First-principles data

DFT-PBE gives MoPd3 in I4/mmm an enthalpy of formation of -0.06 eV atom⁻¹.

PET-MAD-S 1.6 (machine-learned potential) predicts that Ru2RhPt in P4mm has an enthalpy of formation of 0.01 eV atom⁻¹.